Computed values

monoclinic Pt2Ag3Au2 (C2/m, No. 12) by r2SCAN => permittivity at 633 nm (ε1) -7.9, permittivity at 633 nm (ε2) 18
trigonal Mg7Ag2Ga (P3m1, No. 156) by r2SCAN => permittivity at 633 nm (ε1) -17, permittivity at 633 nm (ε2) 31
RhAu2Zn4 (I4/mmm) by r2SCAN => permittivity at 633 nm (ε1) -15, permittivity at 633 nm (ε2) 7.8
monoclinic ZrTa2Nb6 (C2/m, No. 12) by r2SCAN => permittivity at 633 nm (ε1) -5.2, permittivity at 633 nm (ε2) 14
HfS (P63/mmc) by r2SCAN => permittivity at 633 nm (ε1) 0.51, permittivity at 633 nm (ε2) 19
orthorhombic Ba2InN (Cmcm, No. 63) by r2SCAN+rVV10 => permittivity at 633 nm (ε1) 4.3, permittivity at 633 nm (ε2) 16
CuPt4S8 (R-3m) by r2SCAN => permittivity at 633 nm (ε1) 9.3, permittivity at 633 nm (ε2) 12
rhombohedral Y8Ga3Se4S (R-3m, No. 166) by r2SCAN => permittivity at 633 nm (ε1) 1.4, permittivity at 633 nm (ε2) 9.1
orthorhombic Ca6Au5Bi (Cmmm, No. 65) by r2SCAN => permittivity at 633 nm (ε1) -9.0, permittivity at 633 nm (ε2) 12
trigonal BaYPt2Zn2 (P-3m1, No. 164) by r2SCAN => permittivity at 633 nm (ε1) -7.6, permittivity at 633 nm (ε2) 17
tetragonal Fe4Rh3 (I4/mmm, No. 139) by r2SCAN => permittivity at 633 nm (ε1) -5.5, permittivity at 633 nm (ε2) 27
orthorhombic HfRuP (Pnma, No. 62) by r2SCAN => permittivity at 633 nm (ε1) 11, permittivity at 633 nm (ε2) 24
hexagonal Y3Mg3IrCuAu (P-6, No. 174) by r2SCAN => permittivity at 633 nm (ε1) -7.1, permittivity at 633 nm (ε2) 19
V2CrRh (P4/mmm) by r2SCAN => permittivity at 633 nm (ε1) 3.5, permittivity at 633 nm (ε2) 31
hexagonal LaAg2Sn (P63/mmc, No. 194) by r2SCAN => permittivity at 633 nm (ε1) 4.0, permittivity at 633 nm (ε2) 18
Ag2AsSe2S (Cmc21) by r2SCAN+rVV10 => permittivity at 633 nm (ε1) 6.6, permittivity at 633 nm (ε2) 1.7